Ti3N (space group No. 167) was studied in MACE-MPA-0 (machine-learned potential), where its lowest optical phonon at the zone centre (negative if imaginary) equals 131.7 cm⁻¹. Within SevenNet-0 (machine-learned potential), Ga5As4Sb (space group R3m) (on the lattice of In5As4Sb) is found to have a lowest optical phonon at the zone centre (negative if imaginary) of 33.63 cm⁻¹. Within DFT-r2SCAN, PbSi5 (space group C2/m) is found to have a lowest optical phonon at the zone centre (negative if imaginary) of 41.80 cm⁻¹. BaRhCoAs2 (space group No. 119) was studied in PET-OMat-S (machine-learned potential), where its lowest optical phonon at the zone centre (negative if imaginary) equals 76.90 cm⁻¹.